| Crystal | Space group | Case | Theory | Remark | Q_eff (300 °C, Ru interstitial, formation + migration) [eV] | Q_eff (300 °C, Si interstitial, formation + migration) [eV] |
|---|---|---|---|---|---|---|
| RuSi | Pm-3m | Si-rich by 0.2 at.% | RPBE + dilute-defect thermodynamics | the same calculation in r2SCAN missed its lab check on diffusion in compounds; a lower path may exist | 8.69 | 5.28 |